H/P-terminated Si(111) (H:P = 2:1, ε = +0.5%); VASP (PBE); grafting energy -0.0202 eV per site; IE 4.85 eV; EA 4.31 eV